With r²SCAN+D3(BJ), we obtain for XeC₂O₄F₂ (C2/m, no. 12) a volume per atom of 17 Å³ per atom.

Calculations on Hf4Se7Te (P3m1) (-4.5% biaxial strain in the (0001) plane) with r²SCAN+D3(BJ) yield a volume per atom of 24 Å³ per atom.

Calculations on Co₃Bi (I4/mmm, no. 139) with PET-OMat-S (machine-learned potential) yield a volume per atom of 14 Å³ per atom.

With PBEsol, we obtain for Ge₂Si₇C₃ (Cm, no. 8) a volume per atom of 15 Å³ per atom.

Calculations on L12 Ni₃Ge (Pm3̄m, no. 221) with PBEsol yield a volume per atom of 11 Å³ per atom.

Calculations on Sn₄Se₅ (I4/m, no. 87) with MACE-MPA-0 (machine-learned potential) yield a volume per atom of 28 Å³ per atom.

With PET-OMat-S (machine-learned potential), we obtain for ZrMoSi (Pnma) (-2% biaxial strain in the (100) plane) a volume per atom of 17 Å³ per atom.

With SevenNet-l3i5 (machine-learned potential), we obtain for K₂NaSnOF₅ (I4mm, no. 107) a volume per atom of 16 Å³ per atom.